Simulation summary

compound & theory & E_bind [meV Å⁻²] & separation between the two sheets [angstrom] & interface dipole Δ [eV] \\
\hline
monolayer MoTeSe stacked on monolayer MoxW1−xSe2 (x = 0.75) & r²SCAN+rVV10 & 17.4 & 3.52 & 0.0282 \\
monolayer MoSe2 stacked on monolayer WSeS & r²SCAN+rVV10 & 17.5 & 3.47 & -0.0321 \\